{"formula": "the reaction Rh(acac)(cod)* → Rh(CH3C(O)CHC(CH2)O)(cod)* + H* on Rh(211) precovered with 11.2 H per nm²", "case": "1.78 nm² cell, acac: acetylacetonate, cod: 1,5-cyclooctadiene", "xc": "harmonic transition-state theory on rev-vdW-DF2", "remark": "this method missed its lab check on clean surfaces' barriers; may be too fast, as any rise to the separated fragments isn't counted", "log10 of the forward rate coefficient in s⁻¹ at 200 °C": 7.2, "log10 of the forward rate coefficient in s⁻¹ at 300 °C": 8.2, "log10 of the forward rate coefficient in s⁻¹ at 400 °C": 8.9}
{"formula": "interstitial Pt atom in organosilicate glass (SiCOH) with 25% CH2 bridges", "case": "charge state 0, averaged over the lowest-energy site in each cell", "xc": "r²SCAN+rVV10 on r²SCAN geometries", "remark": "not checked against measurements; the glass is a bond-switching model", "solution energy with respect to elemental bulk Pt [eV]": 2.33, "incorporation energy relative to an isolated Pt atom [eV]": -3.78}
{"formula": "the reaction cyclo[CH(SiH3)CHCHCHCH]* → cyclo[CH(SiH2)CHCHCHCH]* + H* on Si-terminated ZrSi2(021) (axes c < a < b)", "xc": "harmonic transition-state theory on RPBE//rev-vdW-DF2", "remark": "the barrier may be too low, as DFT didn't follow the whole path", "log10 of the forward rate coefficient in s⁻¹ at 200 °C": 5.3, "log10 of the forward rate coefficient in s⁻¹ at 300 °C": 6.5, "log10 of the forward rate coefficient in s⁻¹ at 400 °C": 7.3, "300 °C reverse rate constant per site at unit coverages, log10(k/s⁻¹)": 1.0, "log10 of the fraction of gas-phase collisions with the surface that lead to reaction at 300 °C": -11.9}
{"formula": "hydroxyl-terminated monoclinic HfO2(-111) with 2.3 terminal and 2.3 bridged OH per nm²", "case": "band of the antisymmetric Ti-Cl stretch of Cl bonded to Hf and Ti (mixed with the antisymmetric Hf-O stretch of OH bonded to two Hf; one mode per cell) at the reacting site after the step O-H* + TiCl4 → O-TiCl3* + HCl, simulation cell of 1.3 nm²", "xc": "rev-vdW-DF2", "remark": "such values missed their lab check in r2SCAN+rVV10; the product may have lower forms; less sure, as it couples to atoms that were held", "harmonic normal-mode frequency [1/cm]": 394}
{"formula": "clean (0001) surface of cobalt", "case": "Zr atom (bonded to 4 Cl, and to 3 Co of the surface) of intact adsorbed ZrCl4, adsorbed at a surface density of 1.19 × 10¹⁴ per cm²", "xc": "r²SCAN ΔSCF on r²SCAN+rVV10 geometries", "remark": "its lab check passed, but had no case like this; its calibration, in a metal, may not carry over; about the mean of a spin-split line; less sure for a transition metal in a compound", "Zr 3d5/2 core-level binding energy relative to EF (calibrated against one experimental peak) [eV]": 180.21}
{"formula": "amorphous gallium-zinc oxide (2:1 Ga:Zn)", "case": "O atom (bonded to 2 Ga and 1 Zn; 1.81 Å from the defect) at an O vacancy with one H 4.1 Å away (charge -1; as H on metal; the missing O was bonded to 2 Ga and 1 Zn; the metals nearest to the vacant site are Zn at 1.3 Å, Ga at 1.4 Å, Ga at 2.5 Å, Ga at 3.3 Å and Ga at 3.7 Å)", "xc": "HSE06 on r²SCAN geometries", "remark": "such values missed their lab check; a learned potential made the glass; metals trap two of the electrons; includes a lasting rearrangement of the glass", "¹⁷O quadrupole coupling constant (C_Q) [MHz]": 5.17}
{"formula": "CH3CH(CH3)NCC adsorbed on the Co/Si termination of CoSi2(110)", "xc": "RPBE//rev-vdW-DF2", "remark": "the same calculation in rev-vdW-DF2 missed its lab check", "formation energy referenced to gas-phase CH4, NH3 and H2 [eV]": 7.21}
{"formula": "adsorbed Sn6 cluster on an α-cristobalite SiO2(101) slab with areal densities of 2.4 nm⁻² for OSi(CH3)3 and 2.4 nm⁻² for OH", "case": "lowest total energy among the structures sampled, no cluster-surface reaction", "xc": "rev-vdW-DF2", "remark": "the same calculation in r2SCAN+rVV10 missed its lab check; may include a change of the surface itself; the program warned about an electronic state", "cluster binding energy per atom with respect to atoms in vacuum (> 0 if bound) [eV]": 2.73}
{"formula": "amorphous indium-gallium oxide (2:1 In:Ga)", "case": "O atom (neighbours In at 2.08 Å (which has 5 O), In at 2.10 Å (6 O), In at 2.24 Å (6 O); 2.49 Å from the defect) at an O vacancy (charge 0; the missing O was bonded to 4 In; nearest metals In at 1.9 Å, In at 2.1 Å, In at 2.2 Å, In at 2.6 Å and In at 3.6 Å)", "xc": "r²SCAN with half a core hole", "remark": "such values missed their lab check; a learned potential made the glass; it may ionize in a larger cell", "chemical shift of the O K absorption edge onset vs. the same atom with the defect absent [eV]": -0.07, "shift in the center of gravity of the O K-edge absorption relative to the same atom without the defect [eV]": -0.02}
{"formula": "Hf", "sg": "P63/mmc", "case": "B migration by the interstitial mechanism, at the highest saddle for diffusion in three dimensions, B next to 6 Hf", "xc": "DFT-r2SCAN", "lower B vibrational frequency ħω normal to the jump path in a rigid host lattice [meV]": 48, "upper local-mode energy ħω_⊥ of boron transverse to the path (frozen host) [meV]": 90}
{"formula": "water-induced Sc–O bond scission in aqueous Sc(OH)F(H2O)-OSc(OH)2(H2O) (a molecular model of Sc2O3)", "case": "3 extra explicit H2O, pure water, hydrolysis reaction", "xc": "ωB97M-V/SMD//B3LYP-D4", "remark": "this method missed its lab check; the metal has fewer neighbors than in many solids, so may react far more easily than its film; the metal may hold too few waters; ωB97M-V's barriers on metals are below measured ones; forms with a further bridge, which can be much lower, were left out", "gas-phase electronic contribution to the activation free energy at 25 °C [kJ/mol]": 40.7, "contribution of implicit solvation to the free energy of activation at 25 °C [kJ/mol]": 0.4, "vibrational zero-point term in the activation Gibbs energy at T = 25 °C [kJ/mol]": -1.3, "finite-temperature enthalpy correction to the Gibbs free energy barrier (without ZPVE) at 25 °C [kJ/mol]": -4.6, "−TΔ‡S (25 °C) [kJ/mol]": 8.6}
{"formula": "amorphous In-Ga-Zn oxide (In:Ga:Zn = 2:3:1)", "case": "O atom (bonded to 1 In, 1 Ga and 1 Zn; 2.56 Å from the defect) at an O vacancy holding two H (charge 0; as two H on metals; the missing O was bonded to 2 In and 1 Ga; nearest metals Ga at 1.8 Å, In at 2.1 Å, In at 2.5 Å, Ga at 3.0 Å and Zn at 3.0 Å)", "xc": "LAK on r²SCAN geometries", "remark": "such values missed their lab check; a learned potential made the glass", "¹⁷O quadrupole coupling constant (C_Q) [MHz]": 5.12}
{"formula": "HfZrO4", "sg": "Pc", "case": "Sb on Hf's site, net spin 1 μB at charge -2 and 0 μB at charge -3, in a metastable form at charge -3", "xc": "HISS", "remark": "one charge is never the lowest (negative U); the same atoms are lower as another defect; such values missed their lab check", "E_opt (vertical), electron photoionization to the conduction band from charge -3 [eV]": 2.15}
{"formula": "the reaction C6H6* → CHCHCHCHCHCH* on Pt(111)", "xc": "harmonic transition-state theory on r²SCAN+rVV10//rev-vdW-DF2", "remark": "the same calculation in rev-vdW-DF2 missed its lab check on barriers", "log10 of the forward rate coefficient in s⁻¹ at 200 °C": -6.9, "log10 of the forward rate coefficient in s⁻¹ at 300 °C": -3.3, "log10 of the forward rate coefficient in s⁻¹ at 400 °C": -0.8, "log10 of the reverse rate constant in s⁻¹ at 300 °C": 4.1, "log10 of the fraction of gas-phase collisions with the surface that lead to reaction at 300 °C": 0.0}
{"formula": "amorphous indium-zinc oxide (1:1 In:Zn)", "case": "Zn atom (bonded to 4 O at 2.00 to 2.08 Å), defect-free quenched configuration #6", "xc": "DFT-r2SCAN", "remark": "such values missed their lab check; a learned potential made the glass", "⁶⁷Zn NQCC (C_Q) [MHz]": 24.9, "electric field gradient asymmetry parameter": 0.35}
{"formula": "RhF6* dissociation to RhF5* and F* on the Al/Rh-terminated RhAl(110) surface at a preadsorbed C2H5 coverage of 4.0 nm⁻²", "case": "A = 1.01 nm²", "xc": "RPBE//rev-vdW-DF2", "remark": "the layer rearranges into a higher form than its reference, and a lower one may exist; an adsorbed state may be short-lived; it may split as it lands; the top lies below the separated reactants or products", "reaction barrier measured from the adsorbed reactant [eV]": -0.06}
{"formula": "Os adatom on single-layer 1T-HfS2", "xc": "rev-vdW-DF2", "remark": "the same calculation in r2SCAN+rVV10 missed its lab check on metal adatoms", "adsorption energy referenced to the isolated gas-phase atom (negative if bound) [eV]": -5.228}
{"formula": "otherwise clean Si0.5Ge0.5(001)(2×1) of an unrelaxed epilayer lattice-locked to silicon, −2.0% biaxial strain", "case": "reaction NH* → N* + H* (decomposition of an adsorbed fragment; the group's H moves to a surface Ge atom that is two bonds from its site) bridging the two atoms of one dimer (Si and Si), surface supercell of 2.36 nm²", "xc": "transition-state theory on RPBE//r²SCAN+rVV10", "remark": "r2SCAN+rVV10 missed its lab check on barriers; one random arrangement of the alloy", "log10(k/s⁻¹) at 400 °C": -0.2, "log10(k/s⁻¹) at 600 °C": 2.9, "log10(k/s⁻¹) at 800 °C": 4.8, "log10(k/s⁻¹) at 1000 °C": 6.1}
{"formula": "regular Al-O bond in the near-interface region of Al2O3 on the (0001) surface of GaN", "case": "1.1 Å into the amorphous Al2O3 from interface 2, the N face, (000-1), of GaN against Al2O3, total charge 0, reaction: among the atoms of Al-O + HF, a step that breaks Al-O and O-H and forms Al-O and O-H", "xc": "DFT-HSE06", "remark": "one path at one site in one model; a more direct path may be much lower; not checked against measurements", "energy barrier from the initial state to the transition state [eV]": 2.39, "energy of the transition state relative to the final state [eV]": 2.01}
{"formula": "zinc-blende cadmium telluride", "case": "rhenium on the cadmium site, spin-polarized, total moment 4 μB at charge state +1 and 5 μB at charge state 0, not the lowest-energy structure but a metastable one at charge state +1", "xc": "DFT-r2SCAN", "remark": "this method missed its lab check", "transition level ε(+/0) measured from the VBM [eV]": 0.53, "transition level ε(+/0) measured down from the CBM [eV]": 0.64}
{"formula": "P vacancy near the Al2O3/In-terminated InP(001) interface", "case": "7.9 Å into the InP from interface 2, the lower cation-terminated (001) face of InP against Al2O3, at a site bonded to 4 In, Fermi level at the VBM of InP, against black P", "xc": "HISS", "remark": "one site in one model; not checked against measurements", "ΔEf, charge state +3 [eV]": 1.07, "ΔEf, charge state +2 [eV]": 1.72, "ΔEf, charge state +1 [eV]": 2.11, "ΔEf, charge state 0 [eV]": 3.49, "ΔEf, charge state -1 [eV]": 4.69}
{"formula": "amorphous indium-zinc oxide (1:3 In:Zn)", "case": "O atom (bonded to 2 In and 2 Zn; 3.33 Å from the defect) at an O vacancy with one H 3.7 Å away (charge -1; as H on metal; the missing O was bonded to 4 Zn; the metals nearest to the vacant site are Zn at 1.3 Å, Zn at 1.7 Å, Zn at 1.7 Å, Zn at 2.8 Å and In at 3.3 Å)", "xc": "DFT-r2SCAN", "remark": "not checked against measurements; a learned potential made the glass; it may ionize in a larger cell; metals trap two of the electrons, and in HSE06 such forms are almost never as stable as charge +1; includes a lasting rearrangement of the glass; without the cell's charged background, about 0.2 eV higher per unit of positive charge; with the core hole its sign may differ", "O 1s binding energy shift in the initial-state approximation, relative to the O mean in the pristine film [eV]": -0.03, "O 1s binding energy shift in the initial-state approximation, relative to the same atom without the defect [eV]": -0.03}
{"formula": "Al1 As8 Ga7", "sg": "F-43m", "case": "strontium on the aluminum site, ordered compound, μi set to the pure elements", "xc": "rev-vdW-DF2 with HSE06 band edges", "remark": "not converged with the cell's size; not checked against measurements", "E_form (EF at midgap) [eV]": 1.40, "preferred defect charge q with the electron chemical potential at mid-gap [e]": -1}
{"formula": "amorphous Ga-Zn oxide (Ga:Zn = 1:5)", "case": "O atom (bonded to 1 Ga and 2 Zn; 3.18 Å from the defect) at an O vacancy holding two H (charge +2; as one H on metal and a hydroxyl; the missing O was bonded to 4 Zn; nearest metals Zn at 1.9 Å, Zn at 1.9 Å, Zn at 2.3 Å, Zn at 2.9 Å and Zn at 3.1 Å)", "xc": "DFT-r2SCAN", "remark": "such values missed their lab check; a learned potential made the glass", "¹⁷O quadrupole coupling constant (C_Q) [MHz]": 4.49, "electric field gradient asymmetry parameter": 0.28}